DFT results

With BEEF-vdW, we obtain for In<sub>2</sub>Ti<sub>8</sub>N<sub>4</sub>SeS (space group Imm2) (remark: doubtful: it includes the strain energy of another functional's geometry) an energy of mixing from Ti4InN2S and Ti4InN2Se in the P-6m2 structure of 5.978 meV/atom.